CoNiAlSi2 in P3m1 | r2SCAN | V/N 12.2 Å³/atom
triclinic Li₂Cu₂Mg₂PH₄Cl₉ in P1, no. 1 | r2SCAN | V/N 20.1 Å³/atom
rhombohedral LiMgTiSbO₆ in R3, no. 146 | r2SCAN | V/N 10.7 Å³/atom
trigonal YCuMg₃S₅ in P3m1, no. 156 | r2SCAN | V/N 18.9 Å³/atom
rhombohedral Ba₃SnSi₃Se in R3c, no. 161 | r2SCAN+rVV10 | V/N 32.6 Å³/atom
LiAgCu2HfTe2S2 in Cmm2 | r2SCAN | V/N 23.8 Å³/atom
orthorhombic Ta₆NbVP₈ in Cmm2, no. 35 | r2SCAN | V/N 15.5 Å³/atom
monoclinic SrCe₂O₄ in Cc, no. 9 | r2SCAN | V/N 14.9 Å³/atom